Computed values

Gd3Te2Se (P-3m1) | GGA-PBEsol (remark: not the ground state) | C13: 55.08 GPa | C33: 87.20 GPa | C44: 61.01 GPa | maximum atom-resolved spin moment: 6.782 μ_B | polycrystalline Poisson's ratio ν (Hill average): 0.283 | isotropic aggregate VP: 3.663 km s⁻¹
Ga5In2P3As4 (R3m), on the lattice of In2Al5P3As4 | HSE | theoretical minimum direct energy gap: 0.990 eV
SnCu2S3 (Imm2), -2% biaxial strain in the (001) plane | PBEsol+D3(BJ) | DOS within ~0.2 eV of EF: 0.057 states/eV per atom
Au7Fe (Fm-3m) | HSE (remark: not the ground state) | DOS within ~0.2 eV of EF: 0.720 states/eV per atom | spin polarization around the Fermi energy: -62.91 % | maximum atom-resolved spin moment: 3.605 μ_B
La3Ni2Au (P4/mmm) | HISS | DOS within ~0.2 eV of EF: 0.684 states/eV per atom | arithmetic mean of the Voigt and Reuss shear moduli: 16.27 GPa | Young's modulus (Voigt–Reuss–Hill average): 45.17 GPa | C11: 110.1 GPa | C12: 41.60 GPa | C13: 47.86 GPa
Zn2RhTa (P4mm) | r²SCAN | theoretical energy band gap: 0.00 eV
Ti2VSi3 (Amm2), +1.6% biaxial strain in the (100) plane | PET-OMat-S (machine-learned potential) | volume per atom: 14.3 Å³ per atom
AlGaLi2O4 (I-4) | TM (remark: doubtful) | hole effective mass (harmonic mean over directions): 3.194 m₀
As2Se3 (P-3m1) | rVV10 | lowest Γ-point phonon frequency excluding acoustic modes (imaginary reported as negative): 32.37 1/cm
AlGaB2N4 (R3m), +1% biaxial strain in the (0001) plane, other dimensions held | GGA-PBEsol | theoretical energy band gap: 2.66 eV
VWSiN (Pmm2) | AM05 (remark: doubtful: it includes the strain energy of another functional's geometry) | E_form: -0.38 eV per atom
Sn2Rh (Fm-3m) | vdW-DF-cx (remark: without LO-TO splitting) | highest Γ-point phonon frequency: 163 1/cm
RhKTe2 (R-3m) | r²SCAN | volume per atom: 28.2 Å³ per atom
SnMgP2O8 (C2/m), -0.5% biaxial strain in the (100) plane | r²SCAN | strain energy per atom: 0.409 meV per atom | average in-plane normal stress (+ tensile, − compressive): -1.160 GPa
Zn3Hg2Se4Te (R3m), at 2 GPa | r²SCAN+D3(BJ) | theoretical minimum direct energy gap: 0.239 eV
AlCu2Ti3 (P4/mmm) | rSCAN (remark: doubtful: it includes the strain energy of another functional's geometry) | E_form: -0.19 eV per atom